Computed values

| compound | system | functional | remark | result |
|---|---|---|---|---|
| (2×1)-reconstructed Si(100) with OH/H-capped dimers (one of each per dimer, every OH on the same side of the row) after OH→Cl exchange of 1.7 per nm² | reaction OH(surface) + HCl(g) → Cl(surface) + H2O(g), A = 1.18 nm² per surface cell | HSE06//r2SCAN+rVV10 | r2SCAN+rVV10 missed its lab check on metals | integral reaction energy at this coverage, averaged from zero coverage -0.21 eV; coverage-averaged reaction energy, 0.8 nm⁻² → this coverage -0.22 eV |
| initially bare Al(100), after adsorbing 3.1 Cl per nm² | reaction 1/2 Cl2(g) → Cl(surface), 1.27 nm² cell | rev-vdW-DF2//r2SCAN+rVV10 | r2SCAN+rVV10 missed its lab check; a rebuilt layer, which a real surface needn't reach | integral reaction energy at this coverage, averaged from zero coverage -2.21 eV; coverage-averaged reaction energy, 0.8 nm⁻² → this coverage -2.26 eV |
| F/TiN(100) with 8.4 F atoms nm⁻² adsorbed on the originally clean surface | reaction 1/2 F2(g) → F(surface), A = 0.71 nm² per surface cell | RPBE//r2SCAN+rVV10 | not checked against measurements | integral reaction energy at this coverage, averaged from zero coverage -3.83 eV; coverage-averaged reaction energy, 5.6 nm⁻² → this coverage -3.47 eV |
| S adsorbed on clean Mo(110), coverage 10.7 nm⁻² | reaction 1/2 S2(g) → S(surface), A = 0.84 nm² per surface cell | r2SCAN+rVV10 | this method missed its lab check | integral reaction energy at this coverage, averaged from zero coverage -3.23 eV; coverage-averaged reaction energy, 7.2 nm⁻² → this coverage -2.04 eV |
| restructured surface of fluorine-containing amorphous SiO2 following uptake of 4.1 HF per nm² | reaction HF(g) → HF(surface, split or whole), A = 1.45 nm² per surface cell | HSE06//r2SCAN+rVV10 | not checked against measurements; a rebuilt layer, which a real surface needn't reach; one patch of a glass that a learned potential made | integral reaction energy at this coverage, averaged from zero coverage -0.59 eV; coverage-averaged reaction energy, 2.8 nm⁻² → this coverage -0.53 eV |
| S adsorbed on clean Cu(110), coverage 16.7 nm⁻² | reaction S(g) → S(surface), A = 0.72 nm² per surface cell | rev-vdW-DF2//r2SCAN+rVV10 | r2SCAN+rVV10 missed its lab check; a rebuilt layer, which a real surface needn't reach | integral reaction energy at this coverage, averaged from zero coverage -4.03 eV |
| S adsorbed on clean Ir(111), coverage 3.9 nm⁻² | reaction 1/2 S2(g) → S(surface), A = 0.76 nm² per surface cell | rev-vdW-DF2//r2SCAN+rVV10 | r2SCAN+rVV10 missed its lab check | integral reaction energy at this coverage, averaged from zero coverage -3.03 eV; coverage-averaged reaction energy, 1.3 nm⁻² → this coverage -3.00 eV |
| m-HfO2(001) with 7.6 bridging OH nm⁻², after Cl substitution of 0.9 OH nm⁻² | reaction OH(surface) + 1/2 Cl2(g) → Cl(surface) + 1/2 O2(g) + 1/2 H2(g), A = 1.05 nm² per surface cell | RPBE//r2SCAN+rVV10 | not checked against measurements | integral reaction energy at this coverage, averaged from zero coverage 1.57 eV |